Simulation summary

Calculations on the (101̄0) surface plane of Y₃PtPd₂Sn₃ (space group P6̄2m, #189) (19.3 Å film) with GGA-PBEsol yield a work function of 3.33 eV.
With HSE06 hybrid DFT, we obtain for a substitutional tin impurity at the germanium site in CuGePS (space group R3m, #160) (1 in 13) an average DOS within approximately ±0.4 eV of the Fermi level of 0.013 states/eV per atom.